DD-PBE0 on HSE06 geometries predicts that a Ba_Hf-S_O pair in monoclinic hafnium oxide (P2_1/c, no. 14) (charge -1, spin 1/2, on the O site with 3 Hf at a mean 2.08 Å, about C1 symmetry, nucleus: Ba with 6 O at 2.36 to 2.61 Å and 1 S at 2.97 Å, part of the defect, 2.97 Å from the atom with the most spin) (remark: this charge is never the stable one; the isotropic part lacks core polarization) has an isotropic ¹³⁷Ba hyperfine coupling a of 53.2 MHz and an axial ¹³⁷Ba hyperfine coupling b (A∥ = a + 2b) of 19.3 MHz.